Formula; Space group; Case; Method; Remark; Result
triclinic Pr3Rb3P4S16; P-1, no. 2; V(Pr), Wyckoff 2i, at 0.25 0.47 1.0 in direct coordinates; r²SCAN+rVV10 with HSE06 band edges; further charges may be stable; "zero-phonon line for electron capture in charge state -2 1.36 eV; relaxation energy E_rel (electron capture, initial charge -2) 0.65 eV; average phonon energy for electron capture in charge state -2 37 meV; S (Huang–Rhys, lower bound) for e⁻ capture at q = -2 17.8; classical NMP barrier (e⁻ capture, initial charge state -2) 0.19 eV; luminescence band maximum for radiative capture of an electron by the defect with charge -2 0.71 eV"
zinc-blende GaAs; F-43m, no. 216; Ga(As), growth conditions most conducive to defect formation; r²SCAN with HSE06 band edges; further charges may be stable; formation energy with the Fermi level at midgap 1.27 eV
hexagonal LaSiO3F (10-12) surface; P-62c, no. 190; top layer F, then SiO2; r2SCAN; -; perpendicular relaxation of the outermost fluorine atoms away from the slab's central plane -0.12 Å
orthorhombic CrScO3 (121) surface; Pnma, no. 62; top layer O, then 2 O, O, O, Sc and Sc; r²SCAN+U; -; "offset of occupied surface levels above the VB edge 0.56 eV; empty surface state depth below E_C 0.38 eV; average surface stress (f_xx + f_yy)/2 (positive in tension) 1.5 N/m"
monoclinic Mg3Se2S; Cc, no. 9; V(Se), at (0.38, 0.08, 0.13), Wyckoff 4a; HSE06; further charges may be stable; "(+2/0) transition level above the valence band 2.09 eV; (+2/0) transition level below the conduction band 1.76 eV"
hexagonal Ga2NiZr6 (10-10) surface; P-62m, no. 189; top layer Zr, then Ga; r2SCAN; -; surface energy 1.8 J/m²
AgMgGaSe3; Cm; Mg on Ga's site, in the growth that favours it most; r²SCAN+rVV10 with HSE06 band edges; further charges may be stable; "formation energy at the VBM for charge state 0 0.43 eV; formation energy at the VBM for charge state -1 0.80 eV"
CoxCr1−xSi (x = 0.25); P2_13, no. 198; random alloy; r2SCAN; -; formation enthalpy -0.2 eV per atom
orthorhombic Al2MgO4; Cmcm, no. 63; V(O), 8f site at (0, 0.27, 0.61), most favorable growth conditions for the defect; r²SCAN with HSE06 band edges; further charges may be stable; "formation energy at the VBM for charge state +2 -5.78 eV; formation energy at the VBM for charge state +1 -2.23 eV; formation energy at the VBM for charge state 0 1.83 eV"
monoclinic BiLa3O3; C2/m, no. 12; -; r2SCAN; -; "distance between the nearest lanthanum and oxygen atoms 2.34 Å; distance between the nearest lanthanum and bismuth atoms 3.40 Å"
HfO2; Pca21; Si on Hf's site next to Sr on Hf's site; r2SCAN; some electrons of Si_Hf–Sr_Hf(-4) may be the host's own; metastable (−3/−4) transition level above the valence band 4.58 eV
monoclinic RuPSe; P2_1/c, no. 14; As(Se), growth conditions most conducive to defect formation; r²SCAN with HSE06 band edges; further charges may be stable; formation energy with the Fermi level at midgap 0.46 eV
La2ZrS5; Pnma; (001) surface, ending in 3 S over S, Zr, La2S, La2S, Zr, S, 3 S and 2 S; r2SCAN; -; average surface stress (f_xx + f_yy)/2 (positive in tension) 1.9 N/m
CoAs; Pnma; (101) surface, ending in As over Co2As; r2SCAN; -; surface energy 1.1 J/m²
wurtzstannite ZnCu2SiSe4; -; Si(Zn); r²SCAN with HSE06 band edges; further charges may be stable; "(+2/+1) double donor level above the valence band 0.54 eV; (+2/+1) double donor level below the conduction band 1.14 eV; (+1/0) donor level above the valence band 0.72 eV; (+1/0) donor level below the conduction band 0.95 eV"
karrooite (Ti2MgO5); -; Ti(Mg), growth conditions most conducive to defect formation; r²SCAN with HSE06 band edges; further charges may be stable; formation energy with the Fermi level at midgap -3.06 eV